First-principles data

compound  symmetry  case  theory  remark  result
strontium manganese tin oxide (Sr₂MnSnO₆)  I4/m, tetragonal  biaxially strained by -1.2% in the (001) plane  WC  -  magnetization M 0.3 μB/atom
Sr₂SSe  R3̄m, rhombohedral  -  WC  doubtful: it includes the strain energy of another functional's geometry  energy relative to the P4/mmm phase -8.71 meV per atom
sodium arsenide  P6₃/mmc, hexagonal  -  DFT-HSE06  -  calculated minimum direct band gap 0.774 eV
scandium zirconium nitride (ScZrN₂)  P4/mmm, tetragonal  uniaxial strain ∥ [110]: -1.5%  optB88-vdW  -  DOS near EF (about ±0.2 eV) 0.226 states/eV per atom; Fermi velocity averaged over the Fermi surface 8.564 10⁵ m/s; strain energy Es 4.058 meV per atom; uniaxial stress σ (positive in tension) -7.345 GPa
zirconium nitride (Zr₃N)  R3̄c, rhombohedral  -  DFT-HSE06  -  DOS near EF (about ±0.2 eV) 0.613 states/eV per atom
potassium sodium phosphide (KNa₂P)  Pmmn, orthorhombic  -  rMS-RPBEl  doubtful  hole effective mass (harmonic mean over directions) 0.468 mₑ
Pt₄Ti₄Si₃Ge  P4̄3m, cubic  -  DFT-HSE06  doubtful: it includes the strain energy of another functional's geometry  mixing energy relative to TiPtGe and TiPtSi in the F4̄3m structure -0.282 meV per atom
PtAg  Pm-3m  -  AM05  -  mean atomic volume 16 Å3/atom
rubidium zinc tin telluride (Rb₂ZnSnTe₄)  I4̄2m, tetragonal  -  DFT (LDA)  -  Debye temperature from elastic constants 158.5 K
Ag₂SrBaS₂Se  Cm, monoclinic  -  vdW-DF3-opt2  -  mean atomic volume 26 Å3/atom
hafnium niobium carbide (HfNbC₂)  R3m, rhombohedral  -  DFT-HSE06  -  mean atomic volume 12 Å3/atom
Ta₂W₂Si₇Ge  I4mm, tetragonal  -  DFT-PBEsol  -  elastic tensor component C33 479.0 GPa; elastic tensor component C44 205.9 GPa; Poisson's ratio (Voigt–Reuss–Hill average) 0.172; polycrystalline longitudinal elastic wave velocity vl 6.680 km/s; transverse sound velocity vt of the polycrystalline aggregate 4.202 km/s; Debye temperature from elastic constants 571.0 K
Mn-Fe-Al compound Mn₂FeAl₃  P4/mmm, tetragonal  -  DFT-PBEsol  -  mean atomic volume 12 Å3/atom
Cd₃Ba₃SbAs₂H₃  R3, rhombohedral  -  DFT-r2SCAN  -  frequency of the lowest Γ-point optical mode (negative values denote imaginary frequencies) 57.40 1/cm; one-third of the trace of the high-frequency dielectric tensor 9.607; n∞ (orientational average) 3.100
BaPdCuSi  R3m  -  DFT-PBEsol  without LO-TO splitting  ω_max(Γ) 312 1/cm
tantalum vanadium boride (Ta₂VB₄)  Immm, orthorhombic  -  DFT-HSE06  -  frequency of the lowest Γ-point optical mode (negative values denote imaginary frequencies) 161.5 1/cm
Ni3Sn-type InTi₃  -  -  HISS  -  mean atomic volume 18 Å3/atom
Ta-Nb compound TaNb₅  Cmmm, orthorhombic  -  MACE-MPA-0 (machine-learned potential)  -  formation energy 0.0 eV/atom
cesium silver chloride (Cs₅AgCl₄)  I4/mmm, tetragonal  uniaxial strain ∥ [001]: -0.8%  DFT-PBEsol  -  frequency of the lowest Γ-point optical mode (negative values denote imaginary frequencies) 15.06 1/cm
silver mercury gallium telluride (AgHg₂GaTe₄)  I4̄2m, tetragonal  biaxially strained by -1.2% in the (001) plane  DFT-r2SCAN  without LO-TO splitting  ω_max(Γ) 193 1/cm
Sr-Cd-Sn compound SrCdSn  P6₃mc, hexagonal  -  DFT-HSE06  -  DOS near EF (about ±0.2 eV) 0.051 states/eV per atom; G_Hill 30.17 GPa; E_VRH 72.30 GPa; elastic tensor component C11 89.62 GPa; elastic tensor component C12 30.65 GPa; elastic tensor component C13 22.35 GPa
magnesium zinc oxide (Mg₃ZnO₄)  Pmm2, orthorhombic  biaxially strained by +1.5% in the (001) plane  DFT-r2SCAN  -  strain energy Es 2.587 meV per atom; mean in-plane normal stress in the tension-positive convention 2.576 GPa
BiPO4  Cmcm  -  DD-RSH-CAM  -  calculated minimum direct band gap 6.803 eV
Sc2Se3  R-3  -  PET-OMAD-S (machine-learned potential)  -  G_Hill 32.02 GPa; E_VRH 77.65 GPa; elastic tensor component C11 88.65 GPa; elastic tensor component C12 22.42 GPa; elastic tensor component C13 25.43 GPa; elastic tensor component C33 81.61 GPa